formula  space group  method  bulk elastic modulus [GPa]
MnGe2  #47  r2SCAN meta-GGA  78
Ni5Sr15O24  #47  r2SCAN meta-GGA  114
ZrRaO3  #221  r2SCAN meta-GGA  160
Au3Ba4Ra2Sb3  #38  r2SCAN+rVV10  32
ZrV3O9  Cc  r2SCAN+U  35
Fe3YLi2Te6  #162  r2SCAN meta-GGA  49
CrB-type PtZr  -  r2SCAN meta-GGA  178
YMnCoSi2  I-4m2  r2SCAN meta-GGA  128
Ti3CuLa5O15  #158  r2SCAN+U  163
K3MnGa2O10H4  #1  r2SCAN meta-GGA  24
NaAl(SeO4)2  C2/m  r2SCAN meta-GGA  47
MoIn3O6  #73  r2SCAN+U  172
MgZr3N4  I4/mmm  r2SCAN meta-GGA  240
KSb  #14  r2SCAN meta-GGA  16
InNaPo2  #166  r2SCAN meta-GGA  28
Ni6LaSi4  #187  r2SCAN meta-GGA  175
Fe17Cs13O32  #82  r2SCAN+U  66
Ru3YTe3O18  #155  r2SCAN meta-GGA  83
Pb9CuPd8CoZr9  #119  r2SCAN meta-GGA  118
Ni14O13F2  #71  r2SCAN+U+rVV10  188
MnV3  #166  r2SCAN meta-GGA  102
Be2Mg3SiON4  #156  r2SCAN meta-GGA  209
Bi4CaSr3Fr4  #6  r2SCAN+rVV10  20
TaMnBa2O6  #139  r2SCAN+U  148